DFT results

The N primary knock-on atom (PKA) in BN (No. 216) (struck atom bonded to 4 B, 29.7 eV transferred, single event, 184 atoms per cell, 0 K, initial momentum ~3° off [110] and 33° off the direction to a bonded atom, N lying 2.5 Å downrange at a lateral offset of 0.1 Å) was studied in r2SCAN molecular dynamics, where its time of the highest potential energy equals 20.8 fs, its distance of the struck atom from its site (at the highest potential energy) equals 1.98 Å, its closest B-B approach in the cell equals 1.91 Å, its closest B-N approach in the cell equals 1.09 Å and its closest N-N approach in the cell equals 1.23 Å.
The N primary knock-on atom (PKA) in Si2N2O (sinoite, lattice axes ordered c < b < a, site with 3 bonds to Si, 200-atom cell, 0 K, primary knock-on directed roughly 3° off [001], 63° from the nearest bond direction, line passing 0.2 Å from the N atom 4.8 Å ahead, single MD trajectory, recoil energy 61.6 eV) was studied in r2SCAN molecular dynamics, where its time of the highest potential energy equals 69.9 fs, its distance of the struck atom from its site (at the highest potential energy) equals 3.39 Å, its closest N-N approach in the cell equals 1.20 Å, its closest N-O approach in the cell equals 2.01 Å, its closest N-Si approach in the cell equals 1.01 Å and its closest O-O approach in the cell equals 2.26 Å.